Q: What does DFT (PBEsol) give for PdB₄ in R3̄m, rhombohedral?
A: The bulk resistivity × MFP, c direction is 12.27 10⁻¹⁶ Ω m².

Task: estimate the r2SCAN meta-GGA result for ZrTiC₂ in P4/mmm, tetragonal.
Answer: bulk resistivity × MFP, c direction 26.62 10⁻¹⁶ Ω m²

Q: What does DFT (PBEsol) give for AgMgSn in I4mm (on the lattice of AgInSn)?
A: The bulk resistivity × MFP, c direction is 10.49 10⁻¹⁶ Ω m².

Q: What does r2SCAN meta-GGA give for Sc₂HfIn₃ in P4/mmm, tetragonal?
A: The bulk resistivity × MFP, c direction is 24.96 10⁻¹⁶ Ω m².

Q: What does DFT (PBEsol) give for La2PtAu in P4/mmm?
A: The bulk resistivity × MFP, c direction is 10.24 10⁻¹⁶ Ω m², the Voigt-Reuss-Hill Poisson ratio ν_VRH is 0.402, the longitudinal sound velocity v_l (polycrystalline) is 3.099 km s⁻¹, the polycrystalline transverse sound velocity is 1.254 km s⁻¹ and the Debye temperature Θ_D from the average sound velocity is 145.5 K.

Q: What does DFT (PBEsol) give for CaRu₂SiP in I4mm, tetragonal (in the unit cell of SrRu₂SiP)?
A: The bulk resistivity × MFP, c direction is 12.58 10⁻¹⁶ Ω m².

Task: estimate the DFT (PBEsol) result for BaAuInGe₂ in I4̄m2, tetragonal (in the unit cell of BaAuAgGe₂).
Answer: bulk resistivity × MFP, c direction 32.65 10⁻¹⁶ Ω m²

Q: What does r2SCAN meta-GGA give for TiCoGe₂Si₂ in R3m, rhombohedral?
A: The bulk resistivity × MFP, c direction is 17.17 10⁻¹⁶ Ω m².

Q: What does r2SCAN meta-GGA give for MoRu₃Cu₂ in P4/mmm, tetragonal?
A: The bulk resistivity × MFP, c direction is 9.611 10⁻¹⁶ Ω m².

Q: What does AM05 give for BeCu₂ in I4/mmm, tetragonal?
A: The bulk resistivity × MFP, c direction is 8.734 10⁻¹⁶ Ω m².

Q: What does r2SCAN meta-GGA give for Nb2Ag in P4/nmm?
A: The bulk resistivity × MFP, c direction is 13.39 10⁻¹⁶ Ω m².

Task: estimate the r2SCAN meta-GGA result for Ag₃ZnIn₂ in P4/mmm, tetragonal.
Answer: bulk resistivity × MFP, c direction 12.33 10⁻¹⁶ Ω m²

Task: estimate the r2SCAN meta-GGA result for ScRhCu₂ in P4/mmm, tetragonal.
Answer: bulk resistivity × MFP, c direction 30.59 10⁻¹⁶ Ω m²

Q: What does DFT (PBEsol) give for Ca2YMg3 in P4/mmm?
A: The bulk resistivity × MFP, c direction is 16.07 10⁻¹⁶ Ω m² and the Voigt-Reuss-Hill Poisson ratio ν_VRH is 0.283.

Task: estimate the r2SCAN+D3(BJ) result for Au₂Al₃ in P3̄m1, trigonal (in the unit cell of Pt₂Al₃).
Answer: bulk resistivity × MFP, c direction 17.36 10⁻¹⁶ Ω m²

Task: estimate the r2SCAN meta-GGA result for Ti3Mo2Ni in P4/mmm.
Answer: bulk resistivity × MFP, c direction 13.05 10⁻¹⁶ Ω m²